{"formula": "ScRhCuSi2", "sg": "I-4m2", "case": "(100) surface, 5.7 Å film", "xc": "AM05", "density of states N(E) averaged over approximately E_F ± 0.2 eV [states/eV per atom]": 0.806}
{"formula": "RbWCl6", "sg": "R-3m, no. 166", "xc": "DFT (r2SCAN)", "average volume per atom [Å^3/atom]": 28}
{"formula": "AlGe9Si2", "sg": "P-1, no. 2", "case": "distant dopant pair", "xc": "GFN1-xTB (tight binding)", "calculated ε(lowest unoccupied) − ε(highest occupied) [eV]": 0.000}
{"formula": "ordered RhNiAs0.5P0.5", "sg": "P4mm, no. 99", "case": "Sb dopant on an As site, 1/4 substitution", "xc": "HISS", "density of states N(E) averaged over approximately E_F ± 0.4 eV [states/eV per atom]": 0.105}
{"formula": "V5GaAl2", "sg": "I4/mmm, no. 139", "case": "(100) facet, thickness t = 9.1 Å", "xc": "BEEF-vdW", "density of states N(E) averaged over approximately E_F ± 0.2 eV [states/eV per atom]": 0.915}
{"formula": "MnCoGa2", "sg": "I4/mmm, no. 139", "case": "Cd dopant on a Ga site, 1/16 substitution", "xc": "DFT-PBEsol", "lattice parameter a [Å]": 3.867, "c-axis length [Å]": 6.657, "doped-site bond distance d_avg, averaged over the 12 nearest neighbours [Å]": 2.672, "ΔV_atom/V_atom [%]": 1.805}
{"formula": "CaYSe2F", "sg": "P4/nmm, no. 129", "xc": "DFT-PBEsol", "average volume per atom [Å^3/atom]": 22}
{"formula": "Tl2RuCl2Br4", "sg": "C2/m, no. 12", "case": "(001) facet, thickness t = 11.7 Å", "xc": "HISS", "net magnetization [μB per atom]": 0.2}
{"formula": "W2ReS5Se", "sg": "Cm, no. 8", "case": "2D sheet, 2 ML", "xc": "SOGGA", "remark": "doubtful", "WF [eV]": 4.2}
{"formula": "In3Al3P4Sb2", "sg": "P1, no. 1", "case": "neutral vacancy on the P sublattice (site 3 of 4), 48-site supercell", "xc": "DFT (LDA)", "calculated ε(lowest unoccupied) − ε(highest occupied) [eV]": 0.000}
{"formula": "powellite (calcium molybdate)", "case": "Ru dopant on a Mo site, 1/4 substitution", "xc": "DFT-PBEsol", "remark": "doubtful: it relaxed to a cell whose proportions differ from the given one's by over 8%", "ΔE_sub [eV]": 5.8}
{"formula": "GdPdAl", "case": "slab cut parallel to the (10-10) plane, ≈12 Å thick, Gd → Sc substitution at the outermost Gd sites", "xc": "hybrid DFT (HSE06)", "WF [eV]": 3.4}
{"formula": "Ba3IrO6", "sg": "C2/m, no. 12", "case": "(010) facet, thickness t = 9.0 Å", "xc": "DFT-PBEsol", "remark": "not the ground state; doubtful: the cell isn't fully relaxed", "net magnetization [μB per atom]": 0.1}
{"formula": "FePdNi2Pt", "sg": "P1, no. 1", "xc": "DFT-PBEsol", "density of states N(E) averaged over approximately E_F ± 0.4 eV [states/eV per atom]": 0.995, "spin polarisation in the vicinity of the Fermi level [%]": -43.01, "maximum local spin moment [μ_B]": 2.931, "formation energy referenced to the P-1 phases of FePdNi3 and FePdPt3 [meV per atom]": -22.16}
{"formula": "ordered RbMg0.5Cd0.5F3", "sg": "Fm-3m, no. 225", "xc": "SevenNet-l3i5 (machine-learned potential)", "formation enthalpy [eV per atom]": -2.9}
{"formula": "Mg4Sn3", "sg": "Immm", "case": "(001) surface, 11.3 Å film", "xc": "DFT (r2SCAN)", "density of states N(E) averaged over approximately E_F ± 0.2 eV [states/eV per atom]": 0.378}
{"formula": "Hf3Si", "sg": "I4/mmm, no. 139", "case": "neutral vacancy on the Hf sublattice (site 1 of 2), 36-atom cell, Hf-rich growth conditions", "xc": "PET-OMat-S (machine-learned potential)", "E_f [eV]": 1.5}
{"formula": "SrScP", "sg": "P4/nmm, no. 129", "case": "S dopant on a P site, 1/8 substitution", "xc": "TM", "remark": "doubtful: it includes the strain energy of another functional's geometry", "ΔE_sub [eV]": -0.7}
{"formula": "FeCo2S4", "sg": "I41/amd", "case": "neutral Co vacancy, 28-atom cell, from the pure elements", "xc": "DFT-PBEsol", "E_f [eV]": 1.9}
{"formula": "Pb2SnS3", "sg": "Immm", "case": "(001) surface, 6.2 Å film", "xc": "DFT (r2SCAN)", "surface energy [J/m2]": 0.6}
{"formula": "Nb2CrMn", "sg": "Fm-3m, no. 225", "xc": "PET-OMat-S (machine-learned potential)", "lowest optical-branch frequency at the BZ center (negative for an imaginary mode) [cm⁻¹]": 228.6}
{"formula": "Zr2Ni2GaSb", "sg": "I-42d", "case": "(110) surface, 8.4 Å film", "xc": "DFT (LDA)", "remark": "doubtful: it includes the strain energy of another functional's geometry", "surface energy [J/m2]": 2.1}
{"formula": "Ag2Cu", "sg": "C2/m, no. 12", "xc": "SG4", "density of states N(E) averaged over approximately E_F ± 0.4 eV [states/eV per atom]": 0.296}
{"formula": "hexagonal yttrium indium oxide", "sg": "P63cm, no. 185", "xc": "DFT (LDA)", "remark": "doubtful: it includes the strain energy of another functional's geometry", "formation enthalpy [eV per atom]": -2.9}